Computed values

| compound | space group | theory | frequency of the lowest Γ-point optical mode (negative values denote imaginary frequencies) [cm⁻¹] |
|---|---|---|---|
| W-Rh-Pt compound WRh4Pt4 | I4/mmm | DFT-PBEsol | 113.4 |
| lead tin sulfide (Pb5Sn2S7) | P-1 | PET-OMat-S (machine-learned potential) | -78.22 |
| lithium barium copper phosphide (LiBa2CuP2) | P-6m2 | DFT-PBEsol | 67.63 |
| palladium gold telluride (Pd2AuTe6) | P-31m | PET-OMAD-S (machine-learned potential) | 44.42 |
| Ta-Rh compound TaRh | P4/nmm | DFT-PBEsol | 119.7 |
| La-Ta-Fe compound LaTa2Fe3 | P4/mmm | PET-OMat-S (machine-learned potential) | 51.26 |
| Cu2HgSiS2Se2 | Fmm2 | DFT-PBEsol | 32.92 |
| Ti2CO | I41/amd | DFT-PBEsol | 230.3 |
| calcium hafnium lead oxide (Ca2HfPbO6) | P21/c | MACE-MPA-0 (machine-learned potential) | 67.10 |
| Cd4SnS4Se | R3m | PET-OMat-S (machine-learned potential) | 33.99 |
| Mg-Zr-In compound MgZr2In | I4/mmm | DFT-PBEsol | 115.2 |
| ZnSi2O5 | Cmcm | DFT-PBEsol | 109.1 |